First-principles data

bond scission of adsorbed Mo(CH3)Cl that gives Mo(CH3)* and Cl* on molybdenum (321) by harmonic transition-state theory on rev-vdW-DF2 (remark: this method missed its lab check on barriers) -> log10(k_1/s⁻¹), forward step, T = 200 °C 12.1, log10(k_1/s⁻¹), forward step, T = 300 °C 12.2, log10(k_1/s⁻¹), forward step, T = 400 °C 12.3, base-10 logarithm of the per-site reverse rate constant in s⁻¹ at 300 °C and unit coverages 9.4